Computed values

According to RPBE, AgAl in R-3m (+2.4% biaxial strain in the (0001) plane) has a calculated band gap of 0.00 eV.
According to GGA-PBEsol, Y2TaNbO8 in P-4m2, #115 (-1.5% biaxial strain in the (100) plane) has a volume of 14.3 Å³/atom.
At the GGA-PBE level, rhombohedral FeF3 in R-3c (remark: not the ground state) shows a net magnetic moment of 1.25 μB/atom.
At the revPBE level, Pb6S5Se in P-3m1 (remark: doubtful) shows a mean electron effective mass of 0.16 m_e.